Computed values

Task: estimate the PBE+D3(BJ) result for MgSn₃O₄ [Pmm2] (pressure: 4.5 GPa).
Answer: lattice constant a 3.728 Å, lattice constant b 7.645 Å, lattice constant c 4.355 Å, density 5.946 g/cm³, mean distance to the nearest neighbour 2.096 Å and mean distance from the Mg site to its 4 nearest neighbours 1.992 Å

Task: estimate the PET-MAD-S 1.6+D3(BJ) (machine-learned potential) result for a sheet of BAs.
Answer: mean in-plane Young's modulus of the sheet 120.9 N/m